{"compound": "gaseous CrF3", "system": "name: chromium trifluoride", "method": "binary-encounter-Bethe (BEB) theory on Hartree-Fock orbitals with an ωB97M-V threshold", "remark": "not checked against measurements; Hartree-Fock's electronic state may differ from DFT's", "ionization rate constant Kiz for Maxwellian electrons at Te = 2 eV [m³/s]": 1.2e-17, "ionization rate constant Kiz for Maxwellian electrons at Te = 3 eV [m³/s]": 1.9e-16, "ionization rate constant Kiz for Maxwellian electrons at Te = 5 eV [m³/s]": 2.3e-15, "ionization rate constant Kiz for Maxwellian electrons at Te = 10 eV [m³/s]": 2e-14}
{"compound": "pair of neutral Cd and Pt atoms in vacuum", "system": "lowest electronic state found, relative to the separated-atom limit", "method": "scalar-relativistic LDA", "remark": "not checked against measurements; lacks spin-orbit coupling, which matters here", "interatomic potential energy U(r) at r = 1.8 Å [eV]": 5.595, "interatomic potential energy U(r) at r = 2 Å [eV]": 0.258, "interatomic potential energy U(r) at r = 2.2 Å [eV]": -1.656, "interatomic potential energy U(r) at r = 2.4 Å [eV]": -2.076}
{"compound": "(2×1) Si(100) with one fluorine atom chemisorbed on each atom of the surface dimers", "system": "etch step (*Si)2(*SiF)CF + HF(g) → (*Si)(*SiF)CHF + *SiF (HF breaking the C-Si back bond; C in place of the reacting Si atom), lateral cell size: 1.18 nm²", "method": "r2SCAN+rVV10", "remark": "its k-points omit Γ, so the gap may be too wide", "vacuum-referenced highest occupied eigenvalue of the slab prior to the step [eV]": -6.78, "slab conduction band minimum (CBM) including surface states, relative to vacuum, before reaction [eV]": -5.40}
{"compound": "non-crystalline In₂O₃", "system": "O atom (neighbours In at 2.04 Å (which has 3 O), In at 2.10 Å (5 O), In at 2.27 Å (5 O); 3.08 Å from the defect) at an O vacancy (charge +1; the missing O was bonded to 4 In; nearest metals In at 1.9 Å, In at 2.2 Å, In at 2.2 Å, In at 2.7 Å and In at 4.0 Å)", "method": "r2SCAN", "remark": "not checked against measurements; a learned potential made the glass; it may ionize in a larger cell; this form is never the stable one in HSE06", "Fermi contact coupling A_iso of ¹⁷O [MHz]": -37.5, "smallest-magnitude principal value of the ¹⁷O hyperfine tensor [MHz]": -27.4, "¹⁷O hyperfine coupling Ayy (intermediate-magnitude principal value) [MHz]": -27.9, "largest-magnitude principal component of the oxygen-17 hyperfine interaction [MHz]": -57.3}
{"compound": "ferroelectric t-BaTiO₃(001) (P4mm) between (001)-oriented silver plates with no voltage across them", "system": "16 cation planes thick, ending in TiO2 below and BaO above, fcc Ag strained to fit the film, abrupt single-domain model, polarized toward the top interface, reached by spontaneous reversal from the opposite polarity, planes counted from the interface that the polarization points away from", "method": "r2SCAN+rVV10", "remark": "not checked against measurements", "mean cation Bader charge q_Bader in cation plane 7 [e]": 2.28, "mean cation Bader charge q_Bader in cation plane 8 [e]": 1.56, "mean cation Bader charge q_Bader in cation plane 9 [e]": 2.29, "mean cation Bader charge q_Bader in cation plane 10 [e]": 1.56, "mean cation Bader charge q_Bader in cation plane 11 [e]": 2.29, "mean cation Bader charge q_Bader in cation plane 12 [e]": 1.56}
{"compound": "TaF(a) → Ta(a) + F(a) dissociation step on the Al-terminated Al₃Ta(110) facet", "method": "RPBE//rev-vdW-DF2", "remark": "this method puts whole depositions too far uphill", "ΔrE for separately adsorbed species [eV]": 0.83}
{"compound": "ZnO", "system": "Mg substituting for Zn (Mg_Zn), charge 0, atom: Zn with 4 O at 1.97 to 1.98 Å, 3.2 Å from the defect", "method": "HSE06 ΔSCF on r2SCAN geometries", "remark": "such values missed their lab check, which had only other elements", "binding-energy shift of the Zn 2p photoemission peak from its position in the defect-free material [eV]": 0.01}
{"compound": "m-Hf₀.₅Zr₀.₅O₂ (100) slab in vacuum (P21/c, 6 cation layers)", "system": "interleaved Hf and Zr planes, top and bottom surfaces each with 1 NH₃ adsorbed per 27 Å² cell", "method": "r2SCAN+rVV10", "remark": "not checked against measurements", "mean effective coordination number CN_eff for cation plane 1 from the top surface and its counterpart from the bottom surface": 5.9, "mean effective coordination number CN_eff for cation plane 2 from the top surface and its counterpart from the bottom surface": 6.7, "mean effective coordination number CN_eff for cation plane 3 from the top surface and its counterpart from the bottom surface": 6.8}
{"compound": "amorphous HfO₂ with 6.7 OH/nm²", "system": "reaction EtSH → SEt* + H* (by S-H scission; EtSH = ethanethiol), 1.19 nm² periodic slab model", "method": "rev-vdW-DF2//r2SCAN+rVV10", "remark": "r2SCAN+rVV10 missed its lab check on barriers; one patch of a glass that a learned potential made; other bonds change too", "activation barrier from the adsorbed state [eV]": 0.39, "transition-state energy relative to the separated reactants [eV]": -0.42}
{"compound": "S at the Mo(110)/TiN(111) coincidence interface with N-terminated TiN", "system": "Γ = 1/0.98 atoms/nm², 14:13 interface supercell, twisted by 0.8°, TiN lattice strained 0.2% and -2.7%", "method": "RPBE", "remark": "the same calculation in r2SCAN missed its lab check; an idealized interface, with no sites tried inside the TiN; the fracture surfaces are metastable", "Rice-Wang change in work of separation per solute atom, solute on the TiN fracture surface (negative if embrittling) [eV]": -0.48}
{"compound": "amorphous oxide of In and Zn in the atomic ratio 2:1", "system": "In atom (bonded to 5 O at 2.10 to 2.23 Å), sample 2, generated by quenching, no defect introduced", "method": "r2SCAN with semicore states", "remark": "such values missed their lab check, which had only other elements; a learned potential made the glass", "indium-115 quadrupolar coupling C_Q [MHz]": 233}
{"compound": "GaN", "system": "Ge-N pair (Ge_Ga–Nᵢ), net charge 0 e", "method": "r2SCAN", "Q_N (Bader, single atom at r = 3.2 Å from the defect centre) [e]": -1.61, "Q_N (Bader, single atom at r = 3.3 Å from the defect centre) [e]": -1.61, "Q_Ga (Bader, single atom at r = 3.8 Å from the defect centre) [e]": 1.65, "Q_N (Bader, single atom at r = 3.9 Å from the defect centre) [e]": -1.60, "average Bader charge of 2 N atoms 4.0 Å from the defect center [e]": -1.62, "Q_N (Bader, single atom at r = 4.4 Å from the defect centre) [e]": -1.62}
{"compound": "AuBe5-type LuCu₅", "system": "r2SCAN-optimized geometry", "method": "PBEsol", "average carrier speed at the Fermi level [×10⁵ m/s]": 4.13}
{"compound": "AlF₃ (bulk)", "space_group": "R-3c", "system": "etch reaction AlF3(s) + 3 H2(g) → AlH3(g) + 3 HF(g)", "method": "HSE06-D3(BJ)//r2SCAN+rVV10", "remark": "only r2SCAN+rVV10 has a lab check's verdict", "energy of the overall reaction per atom removed [eV]": 7.95}
{"compound": "perovskite compound KNbO₃", "system": "R3m, fully optimized at zero pressure, pseudocubic axes ordered a ≤ b ≤ c, single-domain fixed-cell response at 0 K", "method": "PBEsol", "remark": "the same calculation in r2SCAN+rVV10 missed its lab check; the cell is polar, so this may be a frozen ferroelectric's response; one mode may be slightly unstable", "εa(0)": 45.0, "total (electronic + ionic) dielectric constant along b": 45.7, "static permittivity parallel to the c axis": 45.7}
{"compound": "the reaction AlH2Br* → AlHBr* + H* on Al/Sc-terminated Al3Sc(111)", "method": "rev-vdW-DF2", "aluminum-hydrogen distance in the activated complex (bond being broken) [angstrom]": 1.89, "imaginary frequency of the transition state (magnitude, rigid slab) [1/cm]": 55, "net atomic Bader charges summed over the adsorbate in the transition state [e]": -0.99, "ΔE_ZPE‡ for the forward reaction [eV]": -0.05}
{"compound": "the gas-phase dissociative electron attachment e⁻ + Sn(OH)(acac) → Sn(OH)⁻ + acac", "system": "acac: acetylacetonato", "method": "r2SCAN-D4//ωB97X-D3(BJ)", "remark": "not checked against measurements", "thermodynamic threshold energy at 0 K [eV]": 2.93}
{"compound": "reaction Al(CH3CH(CH2)CH3)2(hfac)* → Al(CH3CH(CH2)CH3)2* + hfac* on Al-terminated θ-CuAl2(001)", "system": "hfac: hexafluoroacetylacetonate", "method": "harmonic transition-state theory on optB88-vdW//rev-vdW-DF2", "remark": "the same calculation in rev-vdW-DF2 missed its lab check on barriers; DFT didn't follow the whole path", "log10(k1/s⁻¹), forward step, T = 200 °C": 5.5, "log10(k1/s⁻¹), forward step, T = 300 °C": 7.0, "log10(k1/s⁻¹), forward step, T = 400 °C": 8.1, "log10 of the fraction of gas-phase collisions with the surface that lead to reaction at 300 °C": 0.0}
{"compound": "reaction of adsorbed Ti(C₂H₅)(CH₃)Cl₂ with adsorbed H to form adsorbed Ti(CH₃)Cl₂ and adsorbed C₂H₆ on the Al-terminated (110) facet of Al₃Ti", "method": "rev-vdW-DF2", "titanium-carbon distance in the activated complex (bond being broken) [angstrom]": 2.35, "length of the forming C-H bond in the transition state [angstrom]": 1.58, "imaginary frequency of the transition state (magnitude, rigid slab) [1/cm]": 680, "net atomic Bader charges summed over the adsorbate in the transition state [e]": -1.67, "ΔE_ZPE‡ for the forward reaction [eV]": -0.01}
{"compound": "bilayer of α-In2Se3-type In2S3 (fourfold side up) on α-In2Se3-type In2S3 (fourfold side down) sliding from AbBcA BaCcB to AbBcA CbAaC stacking", "system": "atomic planes listed from the bottom, A/B/C for anions and a/b/c for cations", "method": "optB86b-vdW", "remark": "not checked against measurements", "single-layer 2D elastic constant C11 [N/m]": 78.9, "single-layer 2D elastic constant C12 [N/m]": 28.6}
{"compound": "pair of neutral Pd and In atoms in vacuum", "system": "lowest electronic state found, head-on collision, vs. center-of-mass energy", "method": "scalar-relativistic LDA", "remark": "not checked against measurements", "internuclear separation at closest approach for E = 1000 eV [angstrom]": 0.707, "internuclear separation at closest approach for E = 3000 eV [angstrom]": 0.511}
{"compound": "AlN(10-10), with one OH on each top Al and one H on each top N, after adsorbing 2.2 HCl per nm²", "system": "0.93 nm² cell", "method": "r2SCAN+rVV10", "remark": "a rebuilt layer, which a real surface needn't reach; the starting surface has a lower form", "vacuum level shift relative to the unmodified surface, referenced to the electrostatic potential deep in the slab [eV]": 1.54}
{"compound": "CH₂C(O)O adsorbed on the Rh(111) surface", "method": "rev-vdW-DF2", "closest C(ads)–Rh(surf) contact [angstrom]": 2.14, "closest O(ads)–Rh(surf) contact [angstrom]": 2.05, "C-H bond length of the adsorbed species [angstrom]": 1.09, "length of the C–C bond in the adsorbed state [angstrom]": 1.46, "C-O bond length of the adsorbed species [angstrom]": 1.31}
{"compound": "gas-phase reaction Zr(NHMe)(OMe)3 → ZrH(OMe)3 + HN=CH2", "method": "r2SCAN-D4//PBE0-D3(BJ)", "remark": "not checked against measurements", "enthalpy change of the reaction at 298 K [kJ/mol]": 204.9}